alpha-cristobalite SiO2 (101) surface carrying 4.9 × 10¹⁴ single silanols/cm², band of the O-H stretch of hydrogen-bonded OH2 bonded to Mg (one mode per cell) at the reacting site before the step Mg-O-H* + Hf(NMe2)4 → Mg-O-Hf(NMe2)3* + HNMe2 (earlier: MgCp2 binds at O-H and loses Cp as CpH, then H2O replaces the grafted group's Cp with OH, releasing CpH), 1.6 nm² cell
functional: r²SCAN+rVV10
remark: such values missed their lab check in r2SCAN+rVV10; other bonds also changed, which the equation doesn't show; rough for a hydrogen-bonded group
anharmonicity-corrected wavenumber (Morse model): 2997 cm-1